Formula, Space group, System, Method, Remark, Result
a-InGaZnO (In:Ga:Zn = 4:2:3), -, "In atom (neighbours O at 2.08, 2.11, 2.15, 2.17 and 2.20 Å; nearest metal Zn at 3.12 Å; 2.37 Å from the defect) at an O vacancy with one H 3.1 Å away (charge 0; as H on metal; the missing O was bonded to 1 In, 1 Ga and 2 Zn; the metals nearest to the vacant site are Zn at 1.9 Å, In at 2.2 Å, In at 2.4 Å, Ga at 2.7 Å and Ga at 3.4 Å)", r2SCAN, not checked against measurements; a learned potential made the glass; it may ionize in a larger cell; this method's Ga and In couplings were 30 to 70% too small in two measured radicals; the isotropic part lacks core polarization; this form is never the stable one in HSE06, isotropic hyperfine parameter a for In-115 182 MHz; ¹¹⁵In HFCC (smallest-magnitude principal component) 179 MHz; ¹¹⁵In A-tensor principal value (middle by absolute value) 180 MHz; ¹¹⁵In hyperfine interaction along the principal axis of strongest coupling 187 MHz
O_i near the a-Al2O3/a-InGaZnO4 interface, -, "interface 2, 0.5 Å into a-InGaZnO4, charge +2: bonded to 1 O + 1 Zn, charge -2: bonded to 1 Al + 2 In + 1 Zn", HSE06, one site in one model; includes a wider rearrangement of the stack; not converged with the cell's size; its depth differs with its charge; this method missed its lab check; includes rebonding, "total mass-weighted displacement, +1/-2 25.7 amu^½ Å"
reaction TiI4* + Al* → TiI3* + AlI* on Al-terminated γ-TiAl(110) precovered with 17.5 Al per nm², -, A = 1.37 nm², RPBE//rev-vdW-DF2, an adsorbed state may be short-lived; it may split as it lands, activation energy relative to the separately adsorbed reactants 0.25 eV
AlSb, F-43m, "Ti on Al's site, charge -1, 2 unpaired electrons", r2SCAN, -, off-centre shift of titanium relative to the lattice site 0.00 Å